Rh7Au5Be10 [Amm2, no. 38]
functional: r2SCAN meta-GGA
bulk modulus: 192 GPa